{"formula": "Tm3NiGe3", "sg": "C2/c", "xc": "PBE", "cell volume per atom [Å³ per atom]": 20.6}
{"formula": "LiNaO6Os2", "sg": "P-62c, No. 190", "xc": "r2SCAN", "cell volume per atom [Å³ per atom]": 12.3}
{"formula": "CsCl-type AlGd", "sg": "Pm-3m, No. 221", "xc": "r2SCAN", "cell volume per atom [Å³ per atom]": 24.0}
{"formula": "BeIBr", "sg": "Cmc21", "xc": "HSE06+D3", "cell volume per atom [Å³ per atom]": 27.4}